DFT results

tetragonal TiO2 (titania) (space group P4_2/nmc, #137), in the ZrO2 lattice
functional: HSE06
computed minimum vertical band gap: 3.479 eV
lab value: unstrained TiO2 (anatase, I41/amd): smallest direct gap = 3.5 eV